DFT results

1. Ti4Si3Ge (space group P2/m): rev-vdW-DF2 formation energy per atom -0.50 eV per atom
2. B1 LiCl, (111) plane strained biaxially by +1%: DFT (LDA) static relative permittivity 10.9; vs expt.: unstrained LiCl (NaCl type, Fm-3m): static permittivity 12 (infrared reflectivity oscillator fit)